Relaxed structures from a DFT study of these cases:
- the sublimation Ga2(C7H16NO2)2(Me)4(s) → Ga2(C7H16NO2)2(Me)4(g) (C7H16NO2 has SMILES COCCNCC(C)(C)[O-]); molecular crystal, hypothetical packing copied from the Al analogue
- the sublimation 1/2 Ga2(C7H16NO2)2(Me)4(s) → GaC9H22NO2(g) (C7H16NO2 has SMILES COCCNCC(C)(C)[O-]); molecular crystal, hypothetical packing copied from the Al analogue
- solid Ga2(C7H16NO2)2(Me)4 (C7H16NO2 has SMILES COCCNCC(C)(C)[O-]); molecular crystal, hypothetical packing copied from the Al analogue
- gaseous Ga2(C7H16NO2)2(Me)4 (C7H16NO2 has SMILES COCCNCC(C)(C)[O-]); hypothetical packing copied from the Al analogue
- gaseous GaC9H22NO2, the monomer of Ga2(C7H16NO2)2(Me)4 (C7H16NO2 has SMILES COCCNCC(C)(C)[O-]); hypothetical packing copied from the Al analogue

They can include metastable forms, forms that only their symmetry keeps from distorting, and reference structures, such as a clean host or a free molecule. Many lattices were held, and may come from another functional.

The crystal (GaC9H22NO2), relaxed in rev-vdW-DF2 with the lattice free:
{"group": "P-1", "cell": {"a": 9.404, "b": 11.642, "c": 12.743, "alpha": 63.74, "beta": 83.21, "gamma": 75.22}, "sites": [["C", "2i", 0.0264, 0.2503, 0.2618], ["C", "2i", 0.0454, 0.6622, 0.2201], ["C", "2i", 0.0902, 0.0545, 0.7025], ["C", "2i", 0.0962, 0.9342, 0.6797], ["C", "2i", 0.0984, 0.6302, 0.796], ["C", "2i", 0.1488, 0.5965, 0.5074], ["C", "2i", 0.1489, 0.0114, 0.8251], ["C", "2i", 0.1819, 0.1421, 0.609], ["C", "2i", 0.2166, 0.4995, 0.9793], ["C", "2i", 0.2526, 0.0687, 0.0835], ["C", "2i", 0.3145, 0.9587, 0.3903], ["C", "2i", 0.3693, 0.3798, 0.3971], ["C", "2i", 0.4239, 0.7475, 0.1006], ["C", "2i", 0.4264, 0.2217, 0.7671], ["C", "2i", 0.4478, 0.7199, 0.2277], ["C", "2i", 0.4615, 0.2831, 0.352], ["C", "2i", 0.4795, 0.2318, 0.1899], ["C", "2i", 0.4872, 0.5705, 0.3046], ["Ga", "2i", 0.1577, 0.6797, 0.3335], ["Ga", "2i", 0.2192, 0.9698, 0.2541], ["H", "2i", 0.0171, 0.827, 0.8412], ["H", "2i", 0.028, 0.2232, 0.3563], ["H", "2i", 0.0339, 0.6008, 0.5385], ["H", "2i", 0.0585, 0.7356, 0.1299], ["H", "2i", 0.0651, 0.9681, 0.588], ["H", "2i", 0.0729, 0.3246, 0.7588], ["H", "2i", 0.079, 0.5426, 0.7915], ["H", "2i", 0.0807, 0.9522, 0.8944], ["H", "2i", 0.0837, 0.5635, 0.2221], ["H", "2i", 0.1325, 0.2749, 0.2245], ["H", "2i", 0.1388, 0.1738, 0.5214], ["H", "2i", 0.1462, 0.0984, 0.8393], ["H", "2i", 0.1775, 0.2302, 0.6222], ["H", "2i", 0.1945, 0.0378, 0.0338], ["H", "2i", 0.1975, 0.6516, 0.5397], ["H", "2i", 0.199, 0.408, 0.9814], ["H", "2i", 0.2055, 0.6472, 0.7521], ["H", "2i", 0.2083, 0.4925, 0.5473], ["H", "2i", 0.2098, 0.8726, 0.6921], ["H", "2i", 0.2107, 0.1757, 0.054], ["H", "2i", 0.2125, 0.4905, 0.0691], ["H", "2i", 0.2571, 0.3624, 0.4161], ["H", "2i", 0.2633, 0.9532, 0.8359], ["H", "2i", 0.2769, 0.8838, 0.4707], ["H", "2i", 0.2885, 0.0524, 0.3981], ["H", "2i", 0.298, 0.0892, 0.6123], ["H", "2i", 0.3231, 0.2649, 0.8002], ["H", "2i", 0.3267, 0.5135, 0.9408], ["H", "2i", 0.3282, 0.7133, 0.0931], ["H", "2i", 0.337, 0.5255, 0.2331], ["H", "2i", 0.3699, 0.0515, 0.0593], ["H", "2i", 0.403, 0.8538, 0.0443], ["H", "2i", 0.4097, 0.2406, 0.6763], ["H", "2i", 0.4132, 0.2453, 0.1183], ["H", "2i", 0.4133, 0.4765, 0.7305], ["H", "2i", 0.4161, 0.3626, 0.4796], ["H", "2i", 0.4172, 0.7353, 0.8461], ["H", "2i", 0.424, 0.7033, 0.6671], ["H", "2i", 0.4349, 0.9272, 0.3846], ["H", "2i", 0.451, 0.1146, 0.8209], ["H", "2i", 0.4671, 0.1803, 0.4175], ["H", "2i", 0.4778, 0.3015, 0.9329], ["H", "2i", 0.4871, 0.4474, 0.6063], ["H", "2i", 0.4931, 0.8739, 0.7493], ["N", "2i", 0.0124, 0.1367, 0.2447], ["N", "2i", 0.3585, 0.5176, 0.3134], ["O", "2i", 0.0598, 0.8757, 0.3067], ["O", "2i", 0.1039, 0.6094, 0.9149], ["O", "2i", 0.317, 0.7735, 0.275], ["O", "2i", 0.3936, 0.3077, 0.2471]]}

A free molecule (18 C, 2 Ga, 44 H, 2 N and 4 O atoms), relaxed in rev-vdW-DF2:
70
pbc="F F F"
H -3.871 -4.218 -5.075
H -4.883 -2.783 -5.463
H -5.571 -4.132 -4.495
H 3.753 5.245 4.138
H 5.481 4.919 3.763
H 4.482 5.887 2.625
H 2.307 -1.725 -2.188
H 1.484 -3.023 -3.09
H 1.596 -3.102 -1.306
H -0.966 -0.129 -3.148
H -0.092 -1.292 -4.193
H 0.796 -0.022 -3.302
H -2.306 1.699 2.219
H -1.429 2.616 3.471
H -1.289 0.834 3.401
H 0.538 3.234 0.288
H -0.286 4.057 1.648
H -1.224 3.138 0.436
H -3.109 -4.441 -2.803
H -4.773 -4.314 -2.153
H 3.325 2.878 4.23
H 5.022 2.483 3.817
H -4.217 -2.226 -0.961
H -3.098 -3.518 -0.47
H 3.483 0.649 3.088
H 4.325 1.399 1.712
H -1.06 -3.263 -2.924
H -0.801 -3.4 -1.156
H 1.122 2.806 3.349
H 1.126 1.014 3.356
H -2.079 1.554 -1.513
H -3.549 0.561 -1.313
H -3.061 1.694 -0.038
H -1.537 -2.676 1.338
H -3.087 -1.845 1.646
H -1.601 -1.316 2.476
H 3.518 -1.304 1.236
H 2.091 -2.299 0.846
H 2.087 -1.286 2.303
H 1.585 1.91 -1.68
H 2.74 0.62 -2.081
H 3.198 1.877 -0.915
H -2.547 -1.416 -2.445
H 2.375 2.685 1.285
O -4.227 -2.845 -3.536
O 4.094 3.889 2.58
O 0.113 -0.919 -0.831
O -0.091 0.735 1.005
C -4.66 -3.538 -4.699
C 4.473 5.04 3.322
C 1.46 -2.426 -2.164
C -0.046 -0.727 -3.247
C -1.369 1.748 2.794
C -0.288 3.156 1.012
C -3.887 -3.724 -2.468
C 4.027 2.716 3.385
C 0.138 -1.666 -2.042
C -0.168 1.875 1.854
C -3.392 -2.869 -1.311
C 3.565 1.573 2.493
C -1.012 -2.69 -1.976
C 1.118 1.904 2.703
C -2.678 0.983 -0.786
C -2.002 -1.694 1.526
C 2.417 -1.331 1.252
C 2.361 1.249 -1.261
N -2.261 -2 -1.652
N 2.284 1.817 1.823
Ga -1.57 -0.44 0.05
Ga 1.605 0.154 0.216

A free molecule (18 C, 2 Ga, 44 H, 2 N and 4 O atoms), relaxed in rev-vdW-DF2:
70
pbc="F F F"
H -4.378 -3.357 -5.561
H -5.046 -4.693 -4.561
H -3.314 -4.709 -5.041
H 4.923 5.48 3.745
H 3.916 6.305 2.506
H 3.159 5.695 4.019
H 2.529 -1.685 -1.968
H 1.837 -3.076 -2.841
H 1.856 -3.06 -1.053
H -0.777 -0.349 -3.177
H 0.222 -1.503 -4.114
H 0.981 -0.139 -3.245
H -2.523 1.644 2.01
H -1.775 2.676 3.256
H -1.518 0.906 3.285
H 0.318 3.271 0.15
H -0.629 4.101 1.423
H -1.44 3.065 0.213
H -2.671 -4.769 -2.721
H -4.375 -4.709 -2.173
H 2.9 3.311 4.232
H 4.64 3.022 3.922
H -4.011 -2.537 -1.063
H -2.848 -3.731 -0.445
H 3.27 1.041 3.233
H 4.132 1.769 1.859
H -0.691 -3.47 -2.796
H -0.525 -3.502 -1.012
H 0.761 3.028 3.254
H 0.879 1.243 3.353
H -2.076 1.338 -1.696
H -3.492 0.264 -1.526
H -3.149 1.487 -0.286
H -1.438 -2.703 1.397
H -3.052 -1.963 1.578
H -1.652 -1.297 2.459
H 3.518 -1.01 1.502
H 2.189 -2.12 1.083
H 2.025 -1.038 2.479
H 2.809 0.684 -1.963
H 3.134 2.017 -0.838
H 1.564 1.922 -1.683
H -2.312 -1.699 -2.495
H 2.125 2.89 1.261
O -3.833 -3.282 -3.601
O 3.676 4.284 2.562
O 0.218 -0.956 -0.77
O -0.189 0.772 0.96
C -4.159 -4.058 -4.746
C 3.932 5.5 3.252
C 1.727 -2.437 -1.95
C 0.181 -0.892 -3.198
C -1.624 1.782 2.629
C -0.539 3.173 0.834
C -3.508 -4.084 -2.469
C 3.654 3.155 3.432
C 0.355 -1.757 -1.938
C -0.384 1.943 1.745
C -3.131 -3.144 -1.333
C 3.321 1.933 2.588
C -0.731 -2.849 -1.879
C 0.849 2.099 2.656
C -2.681 0.766 -0.974
C -1.974 -1.746 1.509
C 2.423 -1.113 1.454
C 2.352 1.327 -1.195
N -2.037 -2.224 -1.659
N 2.065 2.048 1.842
Ga -1.537 -0.54 -0.005
Ga 1.581 0.26 0.295

A free molecule (9 C, 1 Ga, 22 H, 1 N and 2 O atoms), relaxed in rev-vdW-DF2:
35
pbc="F F F"
H 0.991 -2.147 -3.73
H 2.551 -2.662 -2.999
H 2.514 -1.293 -4.163
H -3.617 -1.115 1.818
H -3.441 -1.559 0.095
H -3.638 0.159 0.574
H 0.051 -1.891 1.565
H -1.253 -2.786 0.729
H -1.45 -2.259 2.428
H 0.05 -0.063 -2.948
H 1.554 0.837 -3.313
H 1.894 1.383 -0.94
H 0.267 1.917 -1.431
H -1.151 -0.988 -1.105
H -1.647 0.69 -0.701
H 1.711 -0.568 2.848
H 2.707 0.831 2.354
H 1.716 0.917 3.824
H -0.846 3.318 0.611
H 0.881 3.642 0.952
H -0.32 3.716 2.257
H 0.914 -0.58 -0.026
O 1.8 -0.934 -2.228
O -1.421 0.369 1.969
C 1.968 -1.8 -3.345
C -3.184 -0.804 0.856
C -1.041 -1.976 1.447
C 1.04 0.228 -2.542
C -1.67 -0.638 1.012
C 0.899 1.032 -1.26
C -1.08 -0.188 -0.347
C 1.743 0.531 2.793
C -0.036 3.174 1.342
N 0.323 0.251 -0.147
Ga 0.222 1.257 1.754
